Calculated properties

Calculations on CuAc2O4 (space group I4/mmm, tetragonal) (double counting: following, kelvin: 600) with PBEsol+DMFT at 600 K yield a magnetic-ion share of the DOS at whichever edge of that gap has the smaller share of 61 %.
With PBEsol+DMFT at 600 K, we obtain for Li4CoTiO6 (space group C2/m, monoclinic) a magnetic-ion share of the DOS at whichever edge of that gap has the smaller share of 74 %.
With PBEsol+DMFT at 600 K, we obtain for Cs2NiFeO4 (space group I-4, tetragonal) (double counting: following, kelvin: 600) a magnetic-ion share of the DOS at whichever edge of that gap has the smaller share of 37 %.
With PBEsol+DMFT at 600 K, we obtain for SrCuO2 (space group Cmcm) (double counting: following, kelvin: 600) a magnetic-ion share of the DOS at whichever edge of that gap has the smaller share of 48 %.